| Crystal | System | Theory | Bader net charge on the adsorbed molecule or its fragments [e] | Adsorption-induced work function change [eV] |
|---|---|---|---|---|
| HfCp(NMe2)3 adsorbed on Ru(0001), with a quarter layer of O in hcp hollows (2×2) | coverage 0.99 per nm², intact | r2SCAN+rVV10 | 0.36 | -1.52 |